DD-PBE0 on HSE06 geometries gives Y_Si in alpha-quartz silica (charge +1, spin 1, about C1 symmetry, nucleus: O with 1 Si at 1.67 Å and 1 Y at 2.38 Å, 2.84 Å from the atom with the most spin) (remark: a lower, rearranged state exists) an isotropic hyperfine parameter a for ¹⁷O of -30.6 MHz, a ¹⁷O dipolar hyperfine coupling T (A∥ = a_iso + 2T) of -68.1 MHz, a ¹⁷O quadrupolar coupling constant C_Q of -15.3 MHz and a Voronoi atomic spin population ρ of 0.917 electrons. DD-PBE0 on HSE06 geometries predicts that W_i in monoclinic hafnium oxide (charge -1, spin 1/2, about C1 symmetry, nucleus: O with 1 W at 2.11 Å and 3 Hf at 2.11 to 2.17 Å, 2.11 Å from the atom with the most spin) has an isotropic hyperfine parameter a for ¹⁷O of -2.66 MHz, a ¹⁷O dipolar hyperfine coupling T (A∥ = a_iso + 2T) of -6.34 MHz, a ¹⁷O quadrupolar coupling constant C_Q of -2.32 MHz and a Voronoi atomic spin population ρ of 0.050 electrons.